Calculated properties

Hg$_2$W$_2$O$_7$ in P2/c was studied in r2SCAN, where its incompressibility equals 69 GPa. Within r2SCAN, Pt7Al in Fm-3m is found to have an incompressibility of 258 GPa. Within r2SCAN, GdCuSb$_2$ in P4/nmm is found to have an incompressibility of 74 GPa. Within r2SCAN+U, Ca$_3$Fe$_4$V$_6$O$_{24}$ in P$\bar{1}$ is found to have an incompressibility of 92 GPa. TiV$_3$ in P4/nmm was studied in r2SCAN, where its incompressibility equals 123 GPa. YMoO$_3$ in Pnma was studied in r2SCAN+rVV10, where its incompressibility equals 195 GPa. Fe(C$_2$H$_2$N$_9$)$_2$·4H$_2$O in P2$_1$/c was studied in r2SCAN+rVV10, where its incompressibility equals 31 GPa. full-Heusler Fe$_2$VAl was studied in PBEsol, where its incompressibility equals 240 GPa. SrHf$_7$O$_{15}$ in P$\bar{1}$ was studied in r2SCAN, where its incompressibility equals 166 GPa. Mg7SiN6 in Ibam was studied in r2SCAN, where its incompressibility equals 130 GPa. WRu3Si2 in P21/m was studied in r2SCAN, where its incompressibility equals 274 GPa. Within r2SCAN+U+rVV10, RbYMnWO$_6$ in P2$_1$ is found to have an incompressibility of 72 GPa. Within r2SCAN, CsHgBr$_2$Cl in P4/mmm is found to have an incompressibility of 30 GPa. Pt$_2$Cd in I4$_1$/amd was studied in r2SCAN, where its incompressibility equals 190 GPa. YZr$_{26}$P$_{27}$ in Fm$\bar{3}$m was studied in r2SCAN, where its incompressibility equals 139 GPa. Pt$_8$Sn in I4/mmm was studied in r2SCAN, where its incompressibility equals 252 GPa. La$_3$Pt$_4$Zn$_7$ in Immm was studied in r2SCAN, where its incompressibility equals 89 GPa. Zr$_3$BiTe in P4/nmm was studied in r2SCAN+rVV10, where its incompressibility equals 46 GPa. In$_6$Se$_7$ in P2$_1$/m was studied in r2SCAN+rVV10, where its incompressibility equals 42 GPa. caesium tetrathiomolybdate in Pnma was studied in r2SCAN, where its incompressibility equals 14 GPa. Ti$_2$WPd in P4/mmm was studied in r2SCAN, where its incompressibility equals 183 GPa. In$_4$Sn$_3$O$_{12}$ in P$\bar{1}$ was studied in r2SCAN+rVV10, where its incompressibility equals 186 GPa. Within r2SCAN, LiTiCoGe in F$\bar{4}$3m is found to have an incompressibility of 151 GPa. Sc$_5$TaC$_4$ in C2 was studied in r2SCAN, where its incompressibility equals 128 GPa. Cu2BeSnTe4 in I-4 was studied in r2SCAN, where its incompressibility equals 54 GPa. ZrBi in Cmcm was studied in r2SCAN, where its incompressibility equals 89 GPa. Within r2SCAN, SmP3O9 in C2221 is found to have an incompressibility of 79 GPa. Within r2SCAN, V6MoMn in P4/mmm is found to have an incompressibility of 147 GPa. BiScTe$_3$ in R3m was studied in r2SCAN+rVV10, where its incompressibility equals 31 GPa. Within r2SCAN+rVV10, Ba3ScSb3 in P21/c is found to have an incompressibility of 31 GPa. Ni3In2O8 in C2/m was studied in r2SCAN, where its incompressibility equals 182 GPa. Within r2SCAN+rVV10, cubic perovskite barium bismuth oxide is found to have an incompressibility of 127 GPa. Experiment gives BaBiO3 (C2/m) a bulk modulus of 157 GPa (high-pressure X-ray diffraction).